Simulation summary

| compound | symmetry | method | longitudinal speed of sound in a polycrystal [km/s] | transverse speed of sound in a polycrystal [km/s] | elastic Debye temperature [K] |
|---|---|---|---|---|---|
| ZrTaNi4Si4 | Cmmm | PBEsol | 6.314 | 3.300 | 467.8 |